Computed values

We ran optB88-vdW on rev-vdW-DF2 geometries on an ordered monolayer of the sulfonic acid C12H26O3S (R-SO3H → RSO3* + ½ H2, R = dodecyl) on bare Cu(100) (4.51 molecules per nm², 2 per cell) (remark: not checked against measurements; noisy by about 0.05 eV) and found that its bare-substrate work function is 4.85 eV.